Compound; Case; Method; Remark; Result
NH2/NH-terminated β-Si3N4(0001) (6.0 NH2 nm⁻², 6.0 NH nm⁻²); "band of the rock of NH2 bonded to Si (mixed with the Si-N stretch of NH2 bonded to Si; the higher in wavenumber of 2 such; 4 modes per cell) at the reacting site after the step N-MoF5* + NH3 → N-MoF4(NH2)* + HF (earlier: MoF6 binds at N-H and loses F as HF; one surface proton had also moved), slab model with a cell area of 1.5 nm²"; r2SCAN+rVV10; "not checked against measurements; the product may have lower forms; less sure, as it couples to atoms that were held"; I_IR per cell (E ⊥ surface) 33 km/mol
*Ru(CH2CHCHCH2)(CO)3 → *Ru(CH2CHCHCH)(CO)3 + *H on NH*-precovered Ru(0001), 7.5 NH* nm⁻²; periodic surface cell of 1.59 square nanometres; harmonic transition-state theory on RPBE//rev-vdW-DF2; "the layer has a lower arrangement that the search missed; may be too fast, as any rise to the separated fragments isn't counted"; log10 of the unblocked reaction probability per gas-surface encounter at 300 °C (no blocking by the layer) -14.9
BeO in the flat-layer P6_3/mmc-type hexagonal structure (planarity imposed), 50% of cation sites occupied by Mg; fully relaxed, single Be24Mg24O48 SQS; DFT-PBEsol; not checked against measurements; "cell length a 3.112 angstrom; c-axis lattice constant 4.408 angstrom"
gaseous Ga(CH2tBu)Cl2; name: dichloro(neopentyl)gallium; G0W0@ωB97X-D3(BJ)//ωB97X-D3(BJ); not checked against measurements; "binding energy of occupied level 8 counted down from the HOMO, degenerate levels counted once 12.9 eV; binding energy of occupied level 9 counted down from the HOMO, degenerate levels counted once 13.5 eV; binding energy of occupied level 10 counted down from the HOMO, degenerate levels counted once 14.1 eV; binding energy of occupied level 11 counted down from the HOMO, degenerate levels counted once 14.6 eV; binding energy of occupied level 12 counted down from the HOMO, degenerate levels counted once 15.1 eV; binding energy of occupied level 13 counted down from the HOMO, degenerate levels counted once 15.9 eV"
Sn_i in amorphous LaAlO3; mean over the most stable site of each cell; r2SCAN+rVV10 on r2SCAN geometries; "not checked against measurements; a learned potential made the glass"; "E(4+/2+) - E_VBM 1.57 eV; E(2+/0) - E_VBM 2.87 eV"
Ruddlesden–Popper (RP) compound Ba5Zr4O13; C2/c phase, no external stress; DFT-PBEsol; "not checked against measurements; its symmetry isn't settled"; "lowest Γ-point optical phonon frequency (44-atom cell, no LO-TO splitting) 14 cm-1; maximum optical phonon frequency at Γ (44-atom cell, LO–TO splitting neglected) 785 cm-1"
zircon-type HfSiO4; lanthanum dopant on a hafnium site (LaHf), charge 0, spin 1/2, about C1 symmetry, nucleus: La with 8 O at 2.30 to 2.48 Å, part of the defect, 4.85 Å from the atom with the most spin; DFT-HSE06; "the defect's images may have set the spin's place; the isotropic part lacks core polarization"; "¹³⁹La Fermi contact hyperfine coupling 12.2 MHz; anisotropic ¹³⁹La hyperfine coupling constant b (A∥ = a + 2b) 8.00 MHz"
zinc blende BN; titanium dopant on a boron site (TiB), charge -1, spin 1, about Td symmetry, nucleus: N with 3 B at 1.49 Å and 1 Ti at 1.89 Å, 1.89 Å from the atom with the most spin, mean of 4 alike; r2SCAN on HSE06 geometries; in a test radical the isotropic part was over 25% off the all-electron value; "isotropic hyperfine parameter A_iso of ¹⁴N -1.93 MHz; ¹⁴N anisotropic hyperfine constant b (A∥ = a + 2b) -0.02 MHz"